DFT results

Q: What does DFT-HSE06 give for the (112̄0) facet of In₃PAs₂ (space group P3m1, #156) (t_film = 6.4 Å)?
A: The electron affinity is 4.37 eV.

Task: estimate the DFT-PBEsol result for an isolated sheet of Al₂TeSe (remark: doubtful).
Answer: electron affinity 3.73 eV

In experiments on AgCl (Fm-3m), the electron affinity is 3 eV.
Task: estimate the DFT-PBEsol result for the (001) facet of rock-salt AgCl (space group Fm3̄m, #225) (t_film = 16.3 Å).
Answer: electron affinity 4.52 eV

Q: What does DFT-PBEsol give for a sheet of GeTiO3 (space group R-3) (2 layers)?
A: The electron affinity is 3.97 eV.

Q: What does rev-vdW-DF2 give for the (101̄0) facet of InScS₃ (space group P6₃/mmc, #194) (t_film = 7.2 Å)?
A: The electron affinity is 5.34 eV.

When Nb2O5 (phase not stated) is measured, the electron affinity is 4.25 eV (from conduction band minimum versus vacuum).
Task: estimate the DFT-r2SCAN result for the (010) facet of Nb₂O₅ (space group Pmmn, #59) (t_film = 13.0 Å).
Answer: electron affinity 4.36 eV

Task: estimate the PBEsol+D3(BJ) result for the (100) facet of CaZnBiF (space group P4/nmm, #129) (t_film = 8.4 Å).
Answer: electron affinity 2.66 eV

Q: What does DFT (LDA) give for the (110) facet of Pb₂SSe (space group P4/mmm, #123) (t_film = 8.9 Å)?
A: The electron affinity is 3.95 eV.